SevenNet-l3i5 (machine-learned potential) predicts that tetragonal InLiO in P4/mmm (-0.75% isotropic strain within the (001) plane) has a lowest optical phonon frequency at Γ (imaginary shown as negative) of 127.0 cm-1.

PBE predicts that trigonal ordered Cd₀.₅Hg₀.₅S₀.₅Te₀.₅ in P3m1 has a lowest optical phonon frequency at Γ (imaginary shown as negative) of 20.55 cm-1.

PBEsol gives a free-standing 2D crystal of SnSSe (isotropic in-plane strain of -2%) a lowest optical phonon frequency at Γ (imaginary shown as negative) of 135.3 cm-1.

PET-OMat-S (machine-learned potential) gives CdMgC2S6 in R-3 a lowest optical phonon frequency at Γ (imaginary shown as negative) of -57.41 cm-1.

SevenNet-l3i5 (machine-learned potential) predicts that cubic ZrNi₄Pd in F4̄3m has a lowest optical phonon frequency at Γ (imaginary shown as negative) of 109.7 cm-1.

PBEsol gives hexagonal MoRu in P6̄m2 a lowest optical phonon frequency at Γ (imaginary shown as negative) of 139.9 cm-1.

MACE-MPA-0 (machine-learned potential) gives tetragonal NBT in P4mm (remark: doubtful: it relaxed to a cell whose proportions differ from the given one's by over 8%) a lowest optical phonon frequency at Γ (imaginary shown as negative) of 88.04 cm-1.

SevenNet-l3i5 (machine-learned potential) predicts that K5ClBr4 in I4/mmm has a lowest optical phonon frequency at Γ (imaginary shown as negative) of 25.64 cm-1.

r2SCAN gives trigonal ordered Hg₀.₂₅Zn₀.₇₅S₀.₅Se₀.₅ in P3m1 a lowest optical phonon frequency at Γ (imaginary shown as negative) of 28.22 cm-1.

SevenNet-l3i5 (machine-learned potential) gives YCd4BiO4 in P4/mmm a lowest optical phonon frequency at Γ (imaginary shown as negative) of 23.34 cm-1.

PET-OMAD-S (machine-learned potential) gives Nb4RuAlC2 in P-3m1 a lowest optical phonon frequency at Γ (imaginary shown as negative) of 33.28 cm-1.

PET-MAD-S 1.6 (machine-learned potential) gives monoclinic ordered PbGe₀.₅Si₂.₅ in Cm a lowest optical phonon frequency at Γ (imaginary shown as negative) of 51.57 cm-1.

PET-OMAD-S (machine-learned potential) predicts that tetragonal B₂SbN in P4̄m2 has a lowest optical phonon frequency at Γ (imaginary shown as negative) of -158.0 cm-1.

PBEsol predicts that orthorhombic K₂SrCdSb₂ in Pmc2₁ has a lowest optical phonon frequency at Γ (imaginary shown as negative) of 47.98 cm-1.

PBE gives AlB2-type ZrB2 in P6/mmm (-3.6% biaxial strain in the (0001) plane, other dimensions held) a lowest optical phonon frequency at Γ (imaginary shown as negative) of 483.4 cm-1.

PBEsol gives cubic strontium titanium oxide (+0.75% isotropic strain within the (001) plane) a lowest optical phonon frequency at Γ (imaginary shown as negative) of -122.1 cm-1, an average ε∞ of 6.377, a long-wavelength refractive index n∞ averaged over polarisation directions of 2.525 and a double refraction (ne − no) of 0.013. Measurements on unstrained SrTiO3 (Pm-3m) find a refractive index of 2.49 (average index, visible). Measurements on unstrained SrTiO3 (perovskite, Pm-3m) find an electronic permittivity of 5.2. Measurements on unstrained SrTiO3 (phase not stated) find a size of the birefringence of 0.0024 (single crystal, fully 18O-substituted, approximate low-temperature maximum, under 1.40 kV/cm along [110], rotating analyzer).